Computed values

formula, space group, method, result
Pd₂Pt₃Ga₂, C2/m, r2SCAN meta-GGA, mean Bader charge (Pd) -0.14 e; mean Bader charge (Pt) -0.46 e; mean Bader charge (Ga) 0.83 e
BiNiSe, Pmn21, r2SCAN meta-GGA, nearest neighbours (Ni–Se) 2.44 Å; nearest neighbours (Bi–Ni) 2.65 Å
MgTiIrPt, F-43m, r2SCAN meta-GGA, interband ε2 (3 eV) 15; interband ε2 (5 eV) 11
Tl₂SrO₄, Pnma, r2SCAN meta-GGA, gap slope with pressure 34.1 meV/GPa; calculated gap slope with log volume -3.97 eV; calculated least direct gap slope with log volume -3.97 eV; hydrostatic bulk modulus 116 GPa
Y₃Ag₃SnS₈, R-3m, r2SCAN meta-GGA, shear modulus 18.8 GPa; Young's modulus 51.1 GPa; Poisson ratio 0.36; density 4.73 g/cm³; hydrostatic bulk modulus 59.3 GPa; universal anisotropy index 2.9
CsEu(CO₃)₂, C2/c, r2SCAN meta-GGA, volume 15.0 Å³/atom
Cs2CuSbCl6, Fm-3m, r²SCAN+rVV10, electron density of states mass 0.96 m_e; effective density of conduction states at 300 K 2.3e+19 per cm³; distance to the next conduction band 1.89 eV; hole mass 0.46 m_e; hole density of states mass 1.2 m_e; effective density of valence states at 300 K 3.4e+19 per cm³
Sr2SnS5, P21212, r2SCAN meta-GGA, volume 23.8 Å³/atom